Calculated properties

formula & system & theory & rise of the departing fragment (at 113.16 fs) [Å] & rise of the departing fragment (at 141.49 fs) [Å] & rise of the departing fragment (at 176.2 fs) [Å] & rise of the departing fragment (at 205.92 fs) [Å] \\
\hline
HfO$_{2}$(-111) (monoclinic, clean surface) & recoil ejection of Hf from the surface, kick 50° from the outward normal at a random open azimuth to the Hf atom, which has 6 Hf-O bonds to the surface and lies 0.91 Å below the highest atom, 1.31 nm² cell at 0 K, one trajectory after a recoil of 37.87 eV, the departing fragment being the kicked atoms with any ligands that hung on them, less any that have broken away & r²SCAN molecular dynamics & 3.53 & 4.00 & 4.53 & 5.02 \\